First-principles data

TaNbNi (Fmmm)
functional: DFT-HSE06
calculated bandgap: 0.00 eV

Pt2NiCu9 (P-3m1)
functional: DFT-r2SCAN
volume: 12.1 Å^3/atom

Sn5Ge3Si4 (Pm)
functional: DFT-HSE06
DOS within ~0.4 eV of EF: 0.042 states/eV per atom

BaSr2S3 (P-3m1), neutral Sr vacancy, 24-atom cell, from the pure elements
functional: SCAN+rVV10
remark: doubtful: it includes the strain energy of another functional's geometry
energy of formation: 8.36 eV

rock salt PbSe (Fm-3m), substitutional Mo impurity at the Pb site, 1 in 16
functional: DFT-HSE06
remark: doubtful: the moment doesn't fit the electron count, so bands are partly filled on this k-mesh
calculated largest gap near EF: 0.526 eV
calculated occupied-unoccupied gap: 0.000 eV
M_tot per cell: 3 μB
largest on-site spin moment: 2.427 μB
lab value: undoped PbSe (halite, Fm-3m): band gap 0.26 eV (298 K)

alpha-WB (I41/amd), (100) surface plane, 6.2 Å film
functional: DFT-PBEsol
DOS within ~0.2 eV of EF: 0.547 states/eV per atom

ZrNbCAs (P-3m1), (11-20) surface plane, 5.0 Å film
functional: BEEF-vdW
work function: 4.15 eV

ScCu5 (F-43m), Lu substituting for Sc, 1 in 4
functional: AM05
remark: doubtful: it includes the strain energy of another functional's geometry
substitutional energy: -0.08 eV

Mg3Nb6O11 (P-3m1), B substituting for O (next to 1 Mg and 3 Nb), 1 in 22
functional: DFT-r2SCAN
lattice parameter along the a axis: 6.066 Å
c: 7.515 Å
average distance from the dopant site to its 4 nearest neighbors: 2.161 Å
relative variation of the volume per atom: 1.199 %

BaCuSnSb (Cmcm)
functional: DFT-r2SCAN
E_f: -0.58 eV atom⁻¹

ZrNiInSe3 (Cmcm), neutral Zr vacancy defect, 36-atom cell, from the pure elements
functional: DFT-HSE06
remark: doubtful: it includes the strain energy of another functional's geometry
energy of formation: 5.28 eV

TaSiP, (100)-cut slab, about 8 Å thick (on the ordered crystal's own axes), with V for the outermost Ta
functional: DFT-r2SCAN
remark: doubtful
work function: 4.92 eV

Sc3SiSe2 (Immm), (001) surface, 11.5 Å film
functional: r²SCAN+D3(BJ)-ATM+SOC
calculated bandgap: 0.00 eV

Zr2V3W (R-3m)
functional: DFT-PBEsol
compression modulus: 171 GPa

Zn6S2SeTe3 (Cm)
functional: DFT-HSE06
volume: 24.8 Å^3/atom

Sc4AgCu2Al (R-3m), neutral antisite Cu on the Ag sublattice, 32-atom cell, from the pure elements
functional: DFT-HSE06
remark: doubtful: it includes the strain energy of another functional's geometry
energy of formation: -0.08 eV